Q: What does HSE06 on r²SCAN+rVV10 geometries give for a freestanding rutile-type TiO2 (P42/mnm) nanosheet with (110) faces and a thickness of 4 cation layers (2×1 cell, 1 × (O → 2 Cl) on each face, 38 Å² cell) (remark: not checked against measurements; the k-mesh can miss a band edge)?
A: The E_vac − E_VBM averaged over both surfaces is 9.04 eV, the electron affinity averaged over both surfaces is 5.45 eV and the computed electronic band gap (counting any surface states) is 3.6 eV.

Q: What does one-shot HSE06 on r²SCAN+rVV10 orbitals and geometries give for a vacuum-separated HfO2 (010) slab containing 6 cation planes and constructed from the nonpolar orthorhombic structure (space group Pbcn) (indexing cell 4.9 Å × 5.7 Å × 5.2 Å, H2O uptake of 2 per 25 Å² per side) (remark: this method missed its lab check; it may have no barrier to the lower form; sensitive to the arrangement of H; only metastable; the k-mesh can miss a band edge)?
A: The bulk-referenced IP of the surface with the higher vacuum energy is 7.50 eV and the ionisation energy I from bulk Ev at the face with lower E_vac is 7.47 eV.

Task: estimate the r²SCAN+rVV10 result for a polar o-phase (Pca21) ZrO2 (100) film with 6 layers of metal ions and vacuum on both sides (c is the polar axis, 1×2 cell, bare, 2 Lu substituting Zr plus 1 missing O per 51 Å² cell, in the film's middle layers) (remark: not checked against measurements; the doped film is only metastable; the k-mesh can miss a band edge; 4f levels left out).
Answer: ionization energy (IE) on the side with the higher vacuum energy 7.58 eV, depth of the valence band maximum below the lower of the two surface vacuum levels 7.30 eV, electron affinity of the surface with the higher vacuum level 3.84 eV, electron affinity relative to the lower of the film's two vacuum levels 3.55 eV and computed electronic band gap (counting any surface states) 3.7 eV

Task: estimate the one-shot HSE06 on r²SCAN+rVV10 orbitals and geometries result for a free-standing 6-cation-layer (10-11) slab of hexagonal P-3m1 La2O3 (2×1 slab supercell, top and bottom each binding 3 H2O per 55 Å² cell, (hkl) in the 3.9 × 3.9 × 6.1 Å setting) (remark: not checked against measurements; sensitive to the arrangement of H; the k-mesh can miss a band edge).
Answer: E_vac − E_VBM averaged over both surfaces 6.07 eV, electron affinity averaged over both surfaces 0.90 eV and computed electronic band gap (counting any surface states) 5.2 eV

Q: What does one-shot HSE06 on r²SCAN+rVV10 orbitals and geometries give for a polar o-phase (Pca21) ZrO2 (111) film with 6 layers of metal ions and vacuum on both sides (1×2 slab, polar c axis, OH⁻ and H⁺ adsorbed on the positive and negative faces respectively (2 each), 2 Y-for-Zr substitution and 1 O vacancy, counts per 92 Å² cell, dopants mid-slab) (remark: not checked against measurements; sensitive to the arrangement of H; the k-mesh can miss a band edge)?
A: The ionization potential (IP) on the positive-polarization side is 6.89 eV, the ionization energy (IE) at the face with negative polarization charge is 6.98 eV, the electron affinity of the positive polar surface is 1.63 eV, the electron affinity (EA) on the face with negative polarisation charge is 1.72 eV and the computed electronic band gap (counting any surface states) is 5.3 eV.

Q: What does one-shot HSE06 on r²SCAN+rVV10 orbitals and geometries give for a polar o-phase (Pca21) ZrO2 (001) film with 2 layers of metal ions and vacuum on both sides (c as the polar axis, uptake of 2 H2O per surface in a 27 Å² cell) (remark: this method missed its lab check; it may have no barrier to the lower form; sensitive to the arrangement of H; only metastable; the k-mesh can miss a band edge)?
A: The ionisation energy from the bulk band edge (polarisation's positive face) is 6.49 eV and the bulk-referenced ionization potential of the negatively polarized surface is 6.75 eV.

Q: What does one-shot HSE06 on r²SCAN+rVV10 orbitals and geometries give for a free-standing (100) film of 8 cation layers cut from tetragonal (P42/nmc) Hf0.5Zr0.5O2 (indexed on a 3.6 × 3.6 × 5.2 Å cell, Hf and Zr in alternate planes, with 1 HF taken up on each face per 37 Å² cell) (remark: not checked against measurements; it may have no barrier to the lower form; sensitive to the arrangement of H; only metastable; the k-mesh can miss a band edge)?
A: The E_vac − E_VBM averaged over both surfaces is 8.29 eV, the electron affinity averaged over both surfaces is 2.44 eV and the computed electronic band gap (counting any surface states) is 5.8 eV.

Q: What does one-shot HSE06 on r²SCAN+rVV10 orbitals and geometries give for an unsupported 6-cation-layer HfO2 (001) slab cleaved from the antipolar Pbca phase (10.0 × 5.2 × 5.0 Å cell setting, adsorbate-free, 2 Hf-site Y dopant(s) and 1 vacant O site(s) per 52 Å² cell, dopants at mid-thickness) (remark: not checked against measurements; the k-mesh can miss a band edge)?
A: The ionization energy (IE) on the side with the higher vacuum energy is 7.83 eV, the depth of the valence band maximum below the lower of the two surface vacuum levels is 6.64 eV, the electron affinity of the surface with the higher vacuum level is 3.02 eV, the electron affinity relative to the lower of the film's two vacuum levels is 1.84 eV and the computed electronic band gap (counting any surface states) is 4.8 eV.

Task: estimate the one-shot HSE06 on r²SCAN+rVV10 orbitals and geometries result for a slab model of the monoclinic ZrO2 (-111) surface (P21/c, free-standing, 6 cation layers) (H2O coverage of 2 per face, 2 Al in place of Zr and 1 missing O per 44 Å² cell, central-layer dopants) (remark: not checked against measurements; sensitive to the arrangement of H; the k-mesh can miss a band edge).
Answer: E_vac − E_VBM averaged over both surfaces 7.25 eV, electron affinity averaged over both surfaces 1.80 eV and computed electronic band gap (counting any surface states) 5.5 eV

Q: What does one-shot HSE06 on r²SCAN+rVV10 orbitals and geometries give for a polar o-phase (Pca21) HfO2 (100) film with 6 layers of metal ions and vacuum on both sides (polar axis ∥ c, uncapped, 1×2 cell, Hf-site Lu doping in the surface cation plane, 2 Lu and 1 O vacancy per 51 Å²) (remark: not checked against measurements; the doped film is only metastable; the k-mesh can miss a band edge; 4f levels left out)?
A: The IE (dopant-side face) is 7.74 eV, the VBM depth below the far-side vacuum level is 8.45 eV, the EA (surface nearest the dopants) is 2.80 eV, the surface electron affinity on the side of the slab furthest from the dopant atoms is 3.50 eV and the computed electronic band gap (counting any surface states) is 5.0 eV.

Task: estimate the HSE06 on r²SCAN+rVV10 geometries result for a free-standing (101) film of 2 cation layers cut from rutile (P42/mnm) SnO2 (bare) (remark: not checked against measurements; the k-mesh can miss a band edge).
Answer: E_vac − E_VBM averaged over both surfaces 8.45 eV, electron affinity averaged over both surfaces 5.97 eV and computed electronic band gap (counting any surface states) 2.5 eV

Task: estimate the r²SCAN+rVV10 result for a suspended 6-cation-layer-thick TiO2 membrane cut parallel to the (101) plane of anatase (I41/amd) (2×1 lateral cell (39 Å²), no adsorbates, 2 substitutional La at Ti sites and 1 V_O, dopants in the subsurface cation layer) (remark: not checked against measurements; the k-mesh can miss a band edge).
Answer: IE (dopant-side face) 7.37 eV, VBM depth below the far-side vacuum level 7.71 eV, EA (surface nearest the dopants) 4.60 eV, surface electron affinity on the side of the slab furthest from the dopant atoms 4.93 eV and computed electronic band gap (counting any surface states) 2.8 eV